DFT results

trigonal Hf4Al2CN in #164 / PBE / heat of formation -0.90 eV atom⁻¹
monoclinic Li4Cr3CoO8 in #3 / PBE+U / heat of formation -2.25 eV atom⁻¹
CdHgSe2 in P-4m2 / LAK (remark: doubtful: it includes the strain energy of another functional's geometry) / heat of formation -0.42 eV atom⁻¹
cubic Cu4Br3Cl in #221 / PBE / heat of formation -0.17 eV atom⁻¹
tetragonal LaTiO2Te in #123 / r2SCAN+rVV10 (remark: doubtful: it includes the strain energy of another functional's geometry) / heat of formation -2.09 eV atom⁻¹
monoclinic SnGe2Si2 in #8 / SevenNet-0 (machine-learned potential) / heat of formation 0.05 eV atom⁻¹
WZ aluminum arsenide / LDA / heat of formation -0.47 eV atom⁻¹; vs measured: AlAs (F-43m): formation enthalpy = -29 kcal/mol
cubic Sb2Os2O7 in #227 / PBEsol / heat of formation -1.11 eV atom⁻¹
tetragonal Ca4SeTe3 in #115 / PBEsol / heat of formation -1.47 eV atom⁻¹
V3NbC4 in Cmmm / r2SCAN / heat of formation -0.58 eV atom⁻¹
monoclinic Al3B3N5Sb in #8 / PET-MAD-S 1.6 (machine-learned potential) / heat of formation -0.69 eV atom⁻¹
orthorhombic VCl2I2 in #65 / rev-vdW-DF2 / heat of formation -1.01 eV atom⁻¹
monoclinic TiWN in #8 / r2SCAN / heat of formation -0.95 eV atom⁻¹
tetragonal In3GaSe4 in #121 / LDA / heat of formation -0.44 eV atom⁻¹
MoReS2Se2 in P3m1 / r2SCAN (remark: doubtful: it includes the strain energy of another functional's geometry) / heat of formation -0.53 eV atom⁻¹
trigonal Ni3AuInBi in #156 / PET-OMat-S (machine-learned potential) / heat of formation 0.05 eV atom⁻¹